Computed values

We ran GGA-PBEsol on Rh₂ScCa [P4/mmm] (remark: doubtful) and found that its density of electronic states g(E) within roughly 0.2 eV on either side of the Fermi level is 0.402 states/eV per atom and its average vF is 6.276 10⁵ m/s.
When AlGa₂Sr₂ [Immm] is calculated with HSE (remark: without LO-TO splitting), the ω_max(Γ) is 341 cm⁻¹.